trigonal NaLi<sub>2</sub>AcBi<sub>2</sub> in #164 by r²SCAN+rVV10 => hole mass (in the ab plane) 0.94 m_e, hole mass (along c) 0.12 m_e
orthorhombic Cu<sub>3</sub>GeSe<sub>2</sub>S<sub>2</sub> in #42 by r2SCAN meta-GGA => states at the Fermi level 0.56 per eV per atom
orthorhombic CsSrCdF<sub>6</sub> in #74 by r2SCAN meta-GGA => mean Bader basin volume (Cs) 36.5 Å³, mean Bader basin volume (Sr) 17.1 Å³, mean Bader basin volume (Cd) 13.4 Å³, mean Bader basin volume (F) 16.8 Å³
orthorhombic Sc<sub>3</sub>Ni<sub>4</sub>Sn<sub>2</sub>Si<sub>2</sub> in #71 by r2SCAN meta-GGA => nearest neighbours (Ni–Si) 2.38 Å, nearest neighbours (Ni–Sn) 2.60 Å, nearest neighbours (Sc–Ni) 2.67 Å, nearest neighbours (Sc–Sn) 2.78 Å
RbLi2TaSe4 in Ama2 by r²SCAN+rVV10 => quadrupole coupling size (Ta) 563 MHz, highest NQR line (Ta) 116 MHz
monoclinic InVF<sub>3</sub> in #12 by r²SCAN+U+rVV10 => mean Bader basin volume (In) 29.8 Å³, mean Bader basin volume (V) 9.9 Å³, mean Bader basin volume (F) 14.4 Å³
orthorhombic Ca<sub>6</sub>PdPt<sub>5</sub> in #65 by r2SCAN meta-GGA => formation energy -0.89 eV per atom
monoclinic AlRuO<sub>4</sub> in #14 by r2SCAN meta-GGA => electron mass (along b) 2.6 m_e, electron mass (at 3° from c) 2.6 m_e, electron mass (at 3° from the normal to the bc plane) 6.5 m_e